Calculated properties

transition-state theory on PBEsol with r2SCAN+rVV10's prefactor predicts that a single Au adatom at a type-A step edge (square microfacet) of Cu(111) (remark: the same calculation in r2SCAN+rVV10 missed its lab check on barriers; only a scale, as the barrier is under 3 kT) has a rate per path of hopping on the terrace (25 °C) of 8.7e+10 s⁻¹, a rate per path of hopping on the terrace (100 °C) of 1.5e+11 s⁻¹, a rate per path of hopping on the terrace (250 °C) of 2.6e+11 s⁻¹ and a rate per path of hopping on the terrace (400 °C) of 3.7e+11 s⁻¹.
transition-state theory on RPBE with PBEsol's prefactor predicts that an isolated Cu atom adsorbed at the B-type ledge of Rh(111) (triangular microfacet geometry) (remark: the same calculation in r2SCAN+rVV10 missed its lab check on barriers; only a scale, as the barrier is under 3 kT) has a rate per path of hopping on the terrace (250 °C) of 1.8e+11 s⁻¹ and a rate per path of hopping on the terrace (400 °C) of 3e+11 s⁻¹.
transition-state theory on r2SCAN+rVV10 predicts that a Ru monomer at a close-packed step on W(110) (remark: this method missed its lab check on barriers; the slab's magnetism may be an artefact) has a rate per path of hopping on the terrace (25 °C) of 0.00015 s⁻¹, a rate per path of hopping on the terrace (100 °C) of 0.25 s⁻¹, a rate per path of hopping on the terrace (250 °C) of 1300 s⁻¹ and a rate per path of hopping on the terrace (400 °C) of 140000 s⁻¹.
transition-state theory on RPBE with PBEsol's prefactor gives a single Cu adatom at a type-A step edge (square microfacet) of Ru(0001) (remark: the same calculation in r2SCAN+rVV10 missed its lab check on barriers; only a scale, as the barrier is under 3 kT) a rate per path of hopping on the terrace (100 °C) of 1e+11 s⁻¹, a rate per path of hopping on the terrace (250 °C) of 2.5e+11 s⁻¹ and a rate per path of hopping on the terrace (400 °C) of 3.9e+11 s⁻¹.
transition-state theory on PBEsol with r2SCAN+rVV10's prefactor predicts that an Ag monomer at an A step, the kind with square microfacets, on Ag(111) (remark: the same calculation in r2SCAN+rVV10 missed its lab check on barriers; only a scale, as the barrier is under 3 kT) has a rate per path of hopping on the terrace (25 °C) of 8.5e+10 s⁻¹, a rate per path of hopping on the terrace (100 °C) of 1.5e+11 s⁻¹, a rate per path of hopping on the terrace (250 °C) of 2.8e+11 s⁻¹ and a rate per path of hopping on the terrace (400 °C) of 3.9e+11 s⁻¹.
transition-state theory on PBEsol with r2SCAN+rVV10's prefactor gives a single Ru adatom at a type-A step edge (square microfacet) of Ir(111) (remark: the same calculation in r2SCAN+rVV10 missed its lab check on barriers; functionals disagree on its spin) a rate per path of hopping on the terrace (25 °C) of 560000 s⁻¹, a rate per path of hopping on the terrace (100 °C) of 1.2e+07 s⁻¹, a rate per path of hopping on the terrace (250 °C) of 4e+08 s⁻¹ and a rate per path of hopping on the terrace (400 °C) of 2.8e+09 s⁻¹.
transition-state theory on RPBE predicts that a single Ru adatom at a B step (with a triangular microfacet) of fcc Co(111) (remark: the same calculation in r2SCAN+rVV10 missed its lab check on barriers) has a rate per path of hopping on the terrace (25 °C) of 3.5e+10 s⁻¹ and a rate per path of hopping on the terrace (100 °C) of 8e+10 s⁻¹.
transition-state theory on PBEsol with r2SCAN+rVV10's prefactor gives stepped Mo(110) with a single Mo adatom and a close-packed step having Ru at every second edge position (remark: the same calculation in r2SCAN+rVV10 missed its lab check on barriers; the added element's arrangement is assumed) a rate per path of hopping on the terrace (25 °C) of 0.78 s⁻¹, a rate per path of hopping on the terrace (100 °C) of 250 s⁻¹, a rate per path of hopping on the terrace (250 °C) of 170000 s⁻¹ and a rate per path of hopping on the terrace (400 °C) of 6.6e+06 s⁻¹.
transition-state theory on RPBE gives a single Cu adatom at a type-A step edge (square microfacet) of Ni(111) (remark: the same calculation in r2SCAN+rVV10 missed its lab check on barriers; only a scale, as the barrier is under 3 kT) a rate per path of hopping on the terrace (25 °C) of 1.5e+11 s⁻¹, a rate per path of hopping on the terrace (100 °C) of 2.4e+11 s⁻¹, a rate per path of hopping on the terrace (250 °C) of 4.2e+11 s⁻¹ and a rate per path of hopping on the terrace (400 °C) of 5.7e+11 s⁻¹.
transition-state theory on PBEsol with r2SCAN+rVV10's prefactor gives an Re monomer at an A step, the kind with square microfacets, on Re(0001) (remark: the same calculation in r2SCAN+rVV10 missed its lab check on barriers) a rate per path of hopping on the terrace (25 °C) of 30 s⁻¹, a rate per path of hopping on the terrace (100 °C) of 4900 s⁻¹, a rate per path of hopping on the terrace (250 °C) of 1.6e+06 s⁻¹ and a rate per path of hopping on the terrace (400 °C) of 3.9e+07 s⁻¹.
transition-state theory on r2SCAN+rVV10 with PBEsol's prefactor predicts that a Ru monomer at a close-packed step on Ta(110) (remark: this method missed its lab check on barriers; the program warned about an electronic state; the slab's magnetism may be an artefact) has a rate per path of hopping on the terrace (25 °C) of 23 s⁻¹, a rate per path of hopping on the terrace (100 °C) of 3400 s⁻¹, a rate per path of hopping on the terrace (250 °C) of 1e+06 s⁻¹ and a rate per path of hopping on the terrace (400 °C) of 2.5e+07 s⁻¹.
transition-state theory on r2SCAN+rVV10 predicts that a Cu monomer at a close-packed step on Al(100) (remark: this method missed its lab check on barriers) has a rate per path of hopping on the terrace (25 °C) of 1e-05 s⁻¹, a rate per path of hopping on the terrace (100 °C) of 0.036 s⁻¹, a rate per path of hopping on the terrace (250 °C) of 400 s⁻¹ and a rate per path of hopping on the terrace (400 °C) of 71000 s⁻¹.
transition-state theory on RPBE with PBEsol's prefactor gives a single Cu adatom at a type-A step edge (square microfacet) of Pt(111) (remark: the same calculation in r2SCAN+rVV10 missed its lab check on barriers) a rate per path of hopping on the terrace (25 °C) of 4e+09 s⁻¹, a rate per path of hopping on the terrace (100 °C) of 1.5e+10 s⁻¹ and a rate per path of hopping on the terrace (250 °C) of 6.3e+10 s⁻¹.
transition-state theory on PBEsol with r2SCAN+rVV10's prefactor gives an Os monomer at an A step, the kind with square microfacets, on Os(0001) (remark: the same calculation in r2SCAN+rVV10 missed its lab check on barriers) a rate per path of hopping on the terrace (25 °C) of 0.0011 s⁻¹, a rate per path of hopping on the terrace (100 °C) of 1.5 s⁻¹, a rate per path of hopping on the terrace (250 °C) of 5500 s⁻¹ and a rate per path of hopping on the terrace (400 °C) of 520000 s⁻¹.
transition-state theory on RPBE with r2SCAN+rVV10's prefactor gives a single Cu adatom at a B step (with a triangular microfacet) of Au(111) (remark: the same calculation in r2SCAN+rVV10 missed its lab check on barriers; only a scale, as the barrier is under 3 kT) a rate per path of hopping on the terrace (100 °C) of 1.6e+11 s⁻¹, a rate per path of hopping on the terrace (250 °C) of 3.5e+11 s⁻¹ and a rate per path of hopping on the terrace (400 °C) of 5.5e+11 s⁻¹.